Simulation summary

Calculations on Co5InAl4 in P4/mmm with PET-OMat-S (machine-learned potential) yield a C44 of 115.9 GPa, a ν_VRH of 0.264, a speed of sound (longitudinal, polycrystalline) of 6.389 km/s, a shear sound speed (polycrystalline) of 3.617 km/s and a ΘD (elastic) of 518.4 K.